We ran transition-state theory on optB88-vdW//r2SCAN+rVV10 on the reaction O-H* + Ru(EtCp)2 → O-Ru(EtCp)* + EtCpH (Ru(EtCp)2 = bis(ethylcyclopentadienyl)ruthenium) at a full inhibitor layer of butyltrihydroxysilane (bound by Si(nBu)(OH)3 → SiC4H11O3* + H*; 2.8 per nm²) on amorphous SiO2 with a methylated surface, used as a model of SiOCH, having 2.8 Si-CH3 and 1.4 OH per square nanometer (at a gas pressure of 10 Pa, in a 1.45 nm² simulation cell) (remark: not checked against measurements; a higher saddle may lie on the way; a lower path may exist; one patch of a glass that a learned potential made; the slab may have a lower form; with estimated vibrations) and found that its base-10 logarithm of the unimolecular rate constant from the adsorbed state in s⁻¹ at 250 °C is -25.4.
When the reaction N-H* + Ru(EtCp)2 → N-Ru(EtCp)* + EtCpH (Ru(EtCp)2 = bis(ethylcyclopentadienyl)ruthenium) at a full inhibitor layer of pivalic acid (bound by tBuCOOH + NH2* → C5H9O2* + NH3; 3.4 per nm²) on non-crystalline Si3N4 with 4.3 surface NH2 and 4.3 surface NH per square nanometer (at a gas pressure of 10 Pa, in a 1.16 nm² simulation cell) is calculated with transition-state theory on HSE06-D3(BJ)//r2SCAN+rVV10 (remark: not checked against measurements; a structure isn't fully relaxed; from a constrained structure, not a true saddle; its edge-sharing tetrahedra may be unusually reactive; one patch of a glass that a learned potential made; the slab has a lower form; with estimated vibrations), the base-10 logarithm of the unimolecular rate constant from the adsorbed state in s⁻¹ at 250 °C is -84.5.
We ran transition-state theory on optB88-vdW//r2SCAN+rVV10 on the reaction [C6H5N]H* + HfCl4 → [C6H5N]HfCl3* + HCl at a full inhibitor layer of aniline (bound by aniline + OH* → C6H6N* + H2O; 4.5 per nm²), less one molecule per cell, on a-Al2O3 with a surface OH coverage of 7.2 per nm² (at a gas pressure of 10 Pa, in a 1.11 nm² simulation cell) (remark: not checked against measurements; one patch of a glass that a learned potential made; the slab has a lower form; with estimated vibrations) and found that its base-10 logarithm of the unimolecular rate constant from the adsorbed state in s⁻¹ at 250 °C is -3.0.
We ran transition-state theory on HSE06-D3(BJ)//r2SCAN+rVV10 on the reaction Ru(tmm)(CO)3 → Ru(tmm)(CO)2* + CO (Ru(tmm)(CO)3 = tricarbonyl(trimethylenemethane)ruthenium) at a full inhibitor layer of trimethoxy(propyl)silane (bound by Si(nPr)(OMe)3 + H* → SiC5H13O2* + CH4O; 2.5 per nm²) on a-HfO2 with a surface OH coverage of 6.7 per nm² (at a gas pressure of 10 Pa, in a 1.19 nm² simulation cell) (remark: not checked against measurements; from a constrained structure, not a true saddle; one patch of a glass that a learned potential made; with estimated vibrations) and found that its base-10 logarithm of the unimolecular rate constant from the adsorbed state in s⁻¹ at 250 °C is -37.9.